Simulation summary

C5H13Cl3N2Zn (P21) was studied in HSE06+D3, where its shortest N–neighbor distance in the first coordination shell equals 1.024 angstrom and its maximum first-shell bond length around nitrogen equals 1.035 angstrom.
Ga₄NP₂As (Cm) was studied in r2SCAN meta-GGA, where its shortest N–neighbor distance in the first coordination shell equals 1.976 angstrom and its maximum first-shell bond length around nitrogen equals 2.137 angstrom.
HfZr₂VN₄ (Cm) was studied in DFT (PBEsol), where its shortest N–neighbor distance in the first coordination shell equals 2.121 angstrom and its maximum first-shell bond length around nitrogen equals 2.294 angstrom.